DFT results

Calculations on the Pt_Zr defect in monoclinic ZrO₂ (charge -3, spin 1/2, about C1 symmetry, nucleus: O with 4 Zr at 2.10 to 2.30 Å, 4.63 Å from the atom with the most spin) with hybrid DFT (HSE06) (remark: this charge is never the stable one) yield a net p-electron spin within the atom's projector augmented-wave sphere of 0.005 electrons.

Calculations on the N_O–Sn_Hf pair in baddeleyite-type HfO₂ (charge 0, spin 1/2, on the O site with 3 Hf at a mean 2.08 Å, about C1 symmetry, nucleus: O with 4 Hf at 2.14 to 2.25 Å, 3.0 Å from the atom with the most spin) with hybrid DFT (HSE06) (remark: this charge is never the stable one) yield a net p-electron spin within the atom's projector augmented-wave sphere of 0.009 electrons.

With hybrid DFT (HSE06), we obtain for the Hf_Ga–V_Ga pair in monoclinic Ga₂O₃ (charge 0, spin 1, on the Ga site with 4 O at a mean 1.84 Å and the Ga site with 4 O at a mean 1.84 Å, about C2h symmetry, nucleus: O with 2 Ga at 1.98 to 1.99 Å, with the most spin, mean of 2 alike) a net p-electron spin within the atom's projector augmented-wave sphere of 0.736 electrons.

Calculations on the F_O–F_O pair in θ-Al₂O₃ [C2/m] (charge +1, spin 1/2, on the O site with 3 Al at a mean 1.83 Å and the O site with 3 Al at a mean 1.79 Å, about C1 symmetry, nucleus: O with 4 Al at 1.76 to 1.98 Å, 1.76 Å from the atom with the most spin) with hybrid DFT (HSE06) (remark: this charge is never the stable one) yield a net p-electron spin within the atom's projector augmented-wave sphere of 0.028 electrons.